MoF5 on N(CH3)2-covered, Si-terminated Mo3Si(110) (N(CH3)2 coverage 3.0 nm⁻²), 1.35 nm² of surface per periodic cell by rev-vdW-DF2 (remark: the layer rearranges into a higher form than its reference, and a lower one may exist) => nearest-neighbor distance from adsorbate Mo to surface Mo 2.66 angstrom, minimum bond length from adsorbed-species molybdenum to surface silicon 2.66 angstrom, minimum bond length from adsorbed-species fluorine to surface silicon 1.82 angstrom, minimum bond length from adsorbed-species fluorine to surface molybdenum 2.24 angstrom, largest Mo-F bond length inside the adsorbate 2.13 angstrom